Calculated properties

Within PET-OMat-S (machine-learned potential), Ag2MgSiSe4 (I-4, No. 82) is found to have a bulk modulus of 48 GPa.
WVTi (P3m1, No. 156) was studied in DFT-PBEsol, where its bulk modulus equals 202 GPa.
Within DFT-PBEsol, SnIn3Ba2 (Cm, No. 8) is found to have a bulk modulus of 37 GPa.
ZrSc2MgN4 (I-42m, No. 121) was studied in MACE-MPA-0 (machine-learned potential), where its bulk modulus equals 125 GPa.
Within MACE-MPA-0 (machine-learned potential), VTiN (P4/nmm, No. 129) is found to have a bulk modulus of 212 GPa.
Pt2Ru4WTa (I4/mmm, No. 139) was studied in DFT-PBEsol, where its bulk modulus equals 326 GPa.
Pd2PtCu (P4/mmm) was studied in SevenNet-0 (machine-learned potential), where its bulk modulus equals 200 GPa.
GaPtLaN (P4/nmm, No. 129) was studied in hybrid DFT (HSE06), where its bulk modulus equals 136 GPa.